1. α-Al4SiC4, under biaxial strain of -3% in the (0001) plane, other dimensions fixed: HSE06 electron band mass 0.33 mₑ
2. ZrPt2Se6 (zirconium platinum selenide) (C2/m, No. 12), under biaxial strain of +2.4% in the (001) plane, other dimensions fixed: HSE06+D3 electron band mass 0.63 mₑ
3. K2CP2 (I4/mmm, No. 139): v2-sregTM (remark: doubtful) electron band mass 1.00 mₑ
4. β-acetonitrile (C2H3N) (Cmc21), at 2 GPa: MN15-L electron band mass 1.01 mₑ
5. magnesium scandium sulfide (MgSc2S4) (R-3m, No. 166), at the lattice parameters of MgAl2S4: r2SCAN+rVV10 (remark: doubtful) electron band mass 4.47 mₑ
6. GeSeTe (P1): TASK (remark: doubtful) electron band mass 0.74 mₑ
7. HgMg6Te7 (I-4m2): r2SCAN electron band mass 0.26 mₑ
8. CdAl2O4 (Imma), +4.5% biaxial strain in the (001) plane: HSE06 electron band mass 0.31 mₑ
9. C4H10N4Se2 (P-1, No. 2), at p = 4 GPa: r2SCAN+D3(BJ) (remark: doubtful: the cell isn't fully relaxed) electron band mass 1.83 mₑ
10. scandium orthotantalate (ScTaO4) (P21, No. 4), +1.5% [100]/[010] shear strain: PBEsol electron band mass 1.95 mₑ
11. MgHgZnS3 (magnesium mercury zinc sulfide) (P3m1, No. 156): WC electron band mass 0.12 mₑ
12. C16H6S6 (C2/c, No. 15), at p = 1.5 GPa: r2SCAN+D4 electron band mass 2.44 mₑ
13. lithium metaplumbate (Li2PbO3) (Cmc21, No. 36): PBEsol electron band mass 0.45 mₑ
14. MgBePb2P4 (I-4): r2SCAN (remark: doubtful) electron band mass 0.22 mₑ
15. copper aluminium disulphide (CuAlS2) (R-3m, No. 166): r2SCAN electron band mass 0.39 mₑ; vs experimental value: CuAlS2 (I-42d): electron mass = 0.12 m_e (single crystal, exciton reflectivity analysis)
16. CaTlSbCl6 (P312, No. 149): LDA (remark: doubtful: it relaxed to a cell whose proportions differ from the given one's by over 8%) electron band mass 1.17 mₑ